When O vacancy decorated with 2 H atoms near the (001) interface of monoclinic HfO2 on amorphous SiO2 (z = 0.5 Å into m-HfO2, with z = 0 at interface 2) is calculated with TASK (remark: one site in one model; shallow levels aren't counted; the passivant doesn't stay bonded at the defect; a nearby site is lower; a lower state of another sort isn't counted; includes a wider rearrangement of the stack), the stable charge state with the Fermi level at the VBM of monoclinic HfO2 is 4 e and the stable charge state for a Fermi level at the conduction band bottom of monoclinic HfO2 is 0.00 e.